r2SCAN gives an In atom (with a share of the trapped electrons; neighbours O at 2.04, 2.13 and 2.22 Å; nearest metal In at 2.78 Å; 2.87 Å from the defect) at interstitial H (charge -1; as a hydroxyl; nearest metals Zn at 2.3 Å, Zn at 2.6 Å, In at 2.9 Å, In at 3.0 Å and In at 3.3 Å) in reduced-density amorphous InGaZnO4 (ρ = 5.24 g cm⁻³) (remark: a learned potential made the glass; metals trap two of the electrons, and in HSE06 such forms are almost never as stable as charge +1) a change in atomic-sphere s occupancy Δns (same atom, with the defect minus without) of 0.14.